| Compound | Symmetry | Theory | Bulk elastic modulus [GPa] |
|---|---|---|---|
| lutetium tantalum niobium oxide (Lu2TaNbO8) | Immm | MACE-MPA-0 (machine-learned potential) | 178 |
| Cd2STe | P-4m2 | Stillinger-Weber (force field) | 49 |